Calculated properties

Ba4CaCdBi4 (I222) by PBEsol → V/N 39.9 A^3/atom